rev-vdW-DF2 gives a 3-atom Co cluster on bare hexagonal La2O3(0001) (unreacted with the surface) (remark: the same calculation in r2SCAN+rVV10 missed its lab check) a heaped or upright minus flat-lying energy difference of 0.65 eV.
DFT (PBEsol) gives a 3-atom In nanocluster on a bare rutile TiO2(110) support (unreacted on the surface) (remark: the same calculation in r2SCAN+rVV10 missed its lab check; the program warned about an electronic state; depends on the slab's thickness) a heaped or upright minus flat-lying energy difference of 0.47 eV.
rev-vdW-DF2 gives an adsorbed molybdenum cluster of 5 atoms on clean α-MoO3(010) (unreacted on the surface) (remark: the same calculation in r2SCAN+rVV10 missed its lab check; an atom lies within the surface; a larger cell may hold a lower, longer shape) a heaped or upright minus flat-lying energy difference of -0.60 eV.
r²SCAN+rVV10 gives Pd_5 on W(110)-(2×1)-O (0.5 ML, threefold hollow sites) (unreacted on the surface) (remark: this method missed its lab check; a larger cell may hold a lower, longer shape; rests on an intact structure that is metastable against reacting with the surface; the flat form isn't level) a heaped or upright minus flat-lying energy difference of 0.96 eV.
rev-vdW-DF2 predicts that an adsorbed 2-atom Sb cluster on hydroxylated monoclinic-phase HfO2(-111) carrying 2.3 terminal and 2.3 bridging OH per nm² (unreacted on the surface) (remark: the same calculation in r2SCAN+rVV10 missed its lab check) has a heaped or upright minus flat-lying energy difference of 0.44 eV.
r²SCAN+rVV10 predicts that Mg_6 on Ru(0001)-(2×2)-O (0.25 ML, hcp sites) (unreacted on the surface) (remark: this method missed its lab check; a larger cell may hold a lower, longer shape; rests on an intact structure that is metastable against reacting with the surface; the slab's magnetism may be an artefact) has a heaped or upright minus flat-lying energy difference of 1.82 eV.
HSE06+D3(BJ)//r²SCAN+rVV10 gives a cluster of 4 indium atoms on a (0001)-oriented 4H-SiC substrate passivated with one H per uppermost Si atom (unreacted on the surface) (remark: the same calculation in r2SCAN+rVV10 missed its lab check; a larger cell may hold a lower, longer shape) a heaped or upright minus flat-lying energy difference of 0.72 eV.
HSE06+D3(BJ)//r²SCAN+rVV10 predicts that iron cluster (n = 6) on a monolayer MoTe2 support (unreacted on the surface) (remark: the same calculation in r2SCAN+rVV10 missed its lab check; a larger cell may hold a lower, longer shape; the flat form isn't level) has a heaped or upright minus flat-lying energy difference of 0.09 eV.
r²SCAN+rVV10 gives a cluster of 3 niobium atoms on a silanized, (101)-oriented α-cristobalite SiO2 substrate with 2.4 trimethylsilyloxy and 2.4 OH groups per square nanometre (unreacted on the surface) (remark: this method missed its lab check; may include a change of the surface itself; an atom lies within the surface; the two forms lie at unlike depths, so it's no preference of shape; rests on an intact structure that is metastable against reacting with the surface; the heaped form may be barely stable, or a saddle) a heaped or upright minus flat-lying energy difference of 0.22 eV.
DFT (PBEsol) predicts that a 2-atom Au cluster on the β-Si3N4(10-10) surface terminated by 4.5 NH2 and 4.5 NH per nm² (unreacted on the surface) (remark: the same calculation in r2SCAN+rVV10 missed its lab check; may include a change of the surface itself) has a heaped or upright minus flat-lying energy difference of 0.81 eV.
r²SCAN+rVV10 predicts that a 4-atom Ta cluster on bare RuAl(110) (unreacted with the surface) (remark: this method missed its lab check; the slab's magnetism may be an artefact) has a heaped or upright minus flat-lying energy difference of 2.10 eV.
rev-vdW-DF2 predicts that a 6-atom In cluster on the bare, p(2×2)-reconstructed Ge(100) surface with buckled dimers (unreacted on the surface) (remark: the same calculation in r2SCAN+rVV10 missed its lab check; the flat form isn't level) has a heaped or upright minus flat-lying energy difference of 0.67 eV.
DFT (PBEsol) gives a 5-atom Sb cluster on the bare, p(2×2)-reconstructed Si(100) surface with buckled dimers (unreacted on the surface) (remark: the same calculation in r2SCAN+rVV10 missed its lab check) a heaped or upright minus flat-lying energy difference of 0.31 eV.
rev-vdW-DF2 predicts that Bi4 cluster on freestanding monolayer MoS2 with one in 16 top S atoms missing (unreacted on the surface) (remark: the same calculation in r2SCAN+rVV10 missed its lab check; only one of the forms has an atom in the vacancy) has a heaped or upright minus flat-lying energy difference of -2.02 eV.
rev-vdW-DF2 predicts that Fe_3/h-BN monolayer (unreacted on the surface) (remark: the same calculation in r2SCAN+rVV10 missed its lab check) has a heaped or upright minus flat-lying energy difference of 0.17 eV.
DFT (PBEsol) predicts that Zn_4 on F-terminated TiN(111), F filling every site of the next N layer (unreacted on the surface) (remark: the same calculation in r2SCAN+rVV10 missed its lab check; an idealized termination) has a heaped or upright minus flat-lying energy difference of -0.70 eV.
r²SCAN+rVV10 predicts that Al_6 on clean RuO2(110) (unreacted on the surface) (remark: this method missed its lab check; a larger cell may hold a lower, longer shape; rests on an intact structure that is metastable against reacting with the surface; the slab's magnetism may be an artefact) has a heaped or upright minus flat-lying energy difference of 0.89 eV.
RPBE gives Bi_5 on clean TiC(100) (unreacted on the surface) (remark: the same calculation in r2SCAN+rVV10 missed its lab check; a larger cell may hold a lower, longer shape) a heaped or upright minus flat-lying energy difference of 0.93 eV.
RPBE predicts that Mg4 cluster on Rh(111) (unreacted on the surface) (remark: the same calculation in r2SCAN+rVV10 missed its lab check) has a heaped or upright minus flat-lying energy difference of 1.51 eV.
rev-vdW-DF2 gives the Mg_4 cluster on the clean wurtzite ZnO(10-10) surface (unreacted on the surface) (remark: the same calculation in r2SCAN+rVV10 missed its lab check; rests on an intact structure that is metastable against reacting with the surface; the flat form isn't level) a heaped or upright minus flat-lying energy difference of 0.21 eV.
HSE06+D3(BJ)//r²SCAN+rVV10 gives Mg_4 on clean GaN(10-10) (unreacted on the surface) (remark: the same calculation in r2SCAN+rVV10 missed its lab check) a heaped or upright minus flat-lying energy difference of 0.19 eV.
rev-vdW-DF2 predicts that an adsorbed Pd3 cluster on the basal plane of monolayer 1T-SnS2 (unreacted on the surface) (remark: the same calculation in r2SCAN+rVV10 missed its lab check; rests on an intact structure that is metastable against reacting with the surface) has a heaped or upright minus flat-lying energy difference of 2.95 eV.
DFT (PBEsol) gives graphene-supported Nb_6 cluster (unreacted on the surface) (remark: the same calculation in r2SCAN+rVV10 missed its lab check) a heaped or upright minus flat-lying energy difference of -2.37 eV.
r²SCAN+rVV10 predicts that Pd_4 on clean ZrN(100) (unreacted on the surface) (remark: this method missed its lab check; the program warned about an electronic state; the flat form isn't level) has a heaped or upright minus flat-lying energy difference of -0.19 eV.